Crystal  Space group  Case  Theory  Remark  Result
Ni7Sn  P-6m2  -3.6% biaxial strain in the (0001) plane  r²SCAN+rVV10  -  electronic DOS in a window of about ±0.2 eV centered on the Fermi energy 1.111 states/eV per atom; spin polarization near the Fermi level -62.91 %; highest spin moment of any atom 0.683 μ_B
Ta5WCo4  P4/mmm  -  HSE  doubtful: a missing or small moment may come from starting with too little spin, or none  electronic DOS in a window of about ±0.2 eV centered on the Fermi energy 0.748 states/eV per atom
tetragonal CuGaIrZn  I-4m2  -1.2% (001) biaxial strain  GGA-PBEsol  -  electronic DOS in a window of about ±0.2 eV centered on the Fermi energy 0.314 states/eV per atom; mean carrier speed at the Fermi energy 6.925 10⁵ m/s; strain energy 2.092 meV per atom; avg. in-plane stress (+ = tension) -2.338 GPa
trigonal Cu2LaLiNi2  P-3m1  -1% (10-10) biaxial strain  GGA-PBEsol  -  electronic DOS in a window of about ±0.2 eV centered on the Fermi energy 0.513 states/eV per atom; strain energy 0.975 meV per atom; avg. in-plane stress (+ = tension) -0.903 GPa
AlB2-type tungsten diboride  P6/mmm  -  LDA  -  electronic DOS in a window of about ±0.2 eV centered on the Fermi energy 0.466 states/eV per atom; mean carrier speed at the Fermi energy 7.312 10⁵ m/s
NiAgIr6  P4/mmm  on the lattice of PtAgIr6  GGA-PBEsol  -  electronic DOS in a window of about ±0.2 eV centered on the Fermi energy 1.548 states/eV per atom; spin polarization near the Fermi level -14.53 %; Hill-averaged shear modulus G_H 117.4 GPa; aggregate Young's modulus Y (VRH) 306.8 GPa; single-crystal elastic constant C11 386.6 GPa; single-crystal elastic constant C12 205.9 GPa
NiAs-type scandium monotelluride  P6_3/mmc  under uniaxial strain of -0.8% in the [11-20] direction  MS2  -  electronic DOS in a window of about ±0.2 eV centered on the Fermi energy 0.753 states/eV per atom; strain energy 0.371 meV per atom; tension-positive uniaxial stress -0.488 GPa
PdAu2In  P3m1  -  WC  -  electronic DOS in a window of about ±0.2 eV centered on the Fermi energy 0.362 states/eV per atom; mean carrier speed at the Fermi energy 7.483 10⁵ m/s